{"formula": "monoclinic HfO2", "sg": "P21/c", "case": "S on O's site next to interstitial H, charge +3, on the O site with 3 Hf at 2.04 to 2.14 Å, atom: Hf with 6 O at 2.02 to 2.30 Å and 1 S at 2.50 Å, 2.3 Å from the defect", "xc": "HSE06 ΔSCF on r²SCAN geometries", "remark": "such values missed their lab check, which had only other elements; the frozen core may make Hf's shifts 10 to 20% too large", "Hf 4f core-electron binding energy shift (ΔCEBE) relative to the pristine lattice [eV]": 0.67}
{"formula": "bilayer of a-HfO2 on top of a-SiO2", "case": "Hf atom (bonded to 6 O at 1.97 to 2.73 Å; 2.1 Å from the defect's centre; 4.8 Å into the amorphous HfO2 from the other interface) at an O vacancy (charge +1; spin moment 1 μB; 5.5 Å into the amorphous HfO2 from the interface) in a stack", "xc": "HSE06 ΔSCF", "remark": "atoms' shifts narrowly missed their lab check; one small model of the interface; the mean of any spin-split line; the frozen core made Hf's shifts 21% too large in test molecules", "Hf 4f XPS peak shift toward higher binding energy from the average position inside the amorphous HfO2 before the defect is introduced [eV]": -0.65}